DFT results

IrAl (Pm-3m), Br trapped at a vacancy of Ir; PBEsol on rescaled r²SCAN geometries (remark: not checked against measurements; the real crystal is probably full of vacancies, unlike this ideal one; the small cell strains the interstitial, raising its energy); log10 of the vacancies per host atom needed to trap half of the Br (100 °C) -73.8; log10 of the vacancies per host atom needed to trap half of the Br (400 °C) -41.3; log10 of the vacancies per host atom needed to trap half of the Br (800 °C) -26.1